With hybrid DFT (HSE06), we obtain for Ca on Al's site next to F on O's site in alpha-Al2O3 [R-3c] (in its lowest form at each charge) (remark: not checked against measurements) a min eig(Pij), elastic dipole tensor, q = -2, EF − E_VBM = 0 (positive for expansion) of 10.0 eV, an intermediate principal value of the elastic dipole tensor (positive = expansive) for charge state -2, Fermi level at the VBM of 37.5 eV and an elastic dipole tensor, max. principal value (q = -2, EF at VBM, > 0 for expansion) of 41.9 eV.

With DD-r2SCAN, we obtain for a C antisite on the Si site next to Cl on the C site in 4H-SiC (charge-state-specific ground-state geometry) (remark: not checked against measurements) a min eig(Pij), elastic dipole tensor, q = +2, EF − E_VBM = 0 (positive for expansion) of -8.6 eV, an intermediate principal value of the elastic dipole tensor (positive = expansive) for charge state +2, Fermi level at the VBM of 1.1 eV and an elastic dipole tensor, max. principal value (q = +2, EF at VBM, > 0 for expansion) of 17.0 eV.

With hybrid DFT (HSE06), we obtain for Ca on the Zr site next to a vacant O site in monoclinic ZrO2 (charge-state-specific ground-state geometry) (remark: not checked against measurements) an algebraically smallest eigenvalue of Pij, the elastic dipole tensor, in the 0 charge state (positive if the crystal expands) of 5.1 eV, a second-largest principal component of the elastic dipole tensor for charge state 0 (positive if the defect expands the lattice) of 6.6 eV and a largest eigenvalue of the defect force-dipole tensor at charge 0 (positive when the defect expands the lattice) of 7.0 eV.

Calculations on Al on the Hf site next to Ta on the Hf site in monoclinic HfO2 (charge-state-specific ground-state geometry) with DFT (r2SCAN) (remark: the pair may not be bound; the supercell may bias an open shell's anisotropy; not checked against measurements) yield a min eig(Pij), elastic dipole tensor, q = -2, EF − E_VBM = 0 (positive for expansion) of -16.6 eV, an intermediate principal value of the elastic dipole tensor (positive = expansive) for charge state -2, Fermi level at the VBM of -1.4 eV and an elastic dipole tensor, max. principal value (q = -2, EF at VBM, > 0 for expansion) of 2.9 eV.

Calculations on Be on the Al site next to Zn on the Al site in wurtzite AlN (charge-state-specific ground-state geometry) with hybrid DFT (HSE06) (remark: not checked against measurements) yield a min eig(Pij), elastic dipole tensor, q = -1, EF − E_VBM = 0 (positive for expansion) of -7.5 eV, an intermediate principal value of the elastic dipole tensor (positive = expansive) for charge state -1, Fermi level at the VBM of 4.4 eV and an elastic dipole tensor, max. principal value (q = -1, EF at VBM, > 0 for expansion) of 4.7 eV.